First-principles data

* SrCuPtGa2 (I-4m2, No. 119): HSE06 hybrid DFT min. optical phonon freq. at Γ (imag. as negative) 19.09 1/cm